Calculated properties

- TiMo4As4 [Cm]: r2SCAN meta-GGA enthalpy of formation -0.47 eV/atom
- Co3BO6 [P2_1]: r²SCAN+U volume 8.6 Å³ per atom
- Ni3Fe2SiO8 [R-3m]: r2SCAN meta-GGA volume 9.7 Å³ per atom
- Tl2AgCuF6 [Fm-3m]: HSE06+D3 calculated lowest direct bandgap 2.04 eV, calculated density 7.33 g/cm3
- MnFeNi2 [P4/mmm]: r2SCAN meta-GGA largest local moment 3.64 μ_B, μ_0M_s 2.04 T, absolute value of the spin polarization at EF 64 %
- NiBe7B [R3m]: r2SCAN meta-GGA bulk modulus B 139 GPa
- rubidium [Fddd]: r2SCAN meta-GGA magnetic moment 0.00 μ_B/atom
- La2MnO2Cl4 [P-4m2]: r²SCAN+rVV10 enthalpy of formation -2.89 eV/atom
- Cs4InCrCl8 [I4/mmm]: r²SCAN+U enthalpy of formation -1.83 eV/atom
- DyB3O6 [C2/c]: r²SCAN+rVV10 bulk modulus B 146 GPa
- TiFe3N [P4/mmm]: GGA-PBE calculated density 6.80 g/cm3, signed distance to the hull of all other phases (positive above) 127 meV per atom, cohesive energy per atom 5.62 eV/atom, total DOS at the Fermi energy 0.65 per eV per atom
- K2LiLaBi2 [P-4m2]: r²SCAN+rVV10 calculated bandgap 1.31 eV
- SrGa2H2 [P-3m1]: r2SCAN meta-GGA calculated density 4.86 g/cm3, signed distance to the hull of all other phases (positive above) -77 meV per atom, cohesive energy per atom 2.94 eV/atom, total DOS at the Fermi energy 0.03 per eV per atom
- ZnCr2F6 [P2_1/c], transition: Néel: r²SCAN fit to orders mean-field T_N from exchange constants fitted to magnetic orderings 36 K, Curie-Weiss temperature from energy mapping 25 K, spin-wave bandwidth (total-energy mapping method) 8 meV, magnon velocity from energy mapping 0.7 km/s
- NaWF4 [C2/c]: r2SCAN meta-GGA volume 13.1 Å³ per atom
- LiCuMgS2 [P3m1]: GGA-PBEsol calculated density 3.47 g/cm3